{"formula": "slab model of the orthorhombic Pca21 HfO2 (001) surface (free-standing, 6 cation layers)", "case": "polar axis c, 1×2 cell, with 2 × (OH⁻ added on the positive face and H⁺ added on the negative face), doped with 1 Y for Hf and 1 interstitial H per 52 Å² cell, dopants in the middle layers", "xc": "PBEsol on r2SCAN+rVV10 geometries", "remark": "not checked against measurements; includes a lasting rearrangement of the host", "solution energy (taking up bixbyite Y2O3 and H2O and giving off monoclinic HfO2) [eV per Y]": -0.036}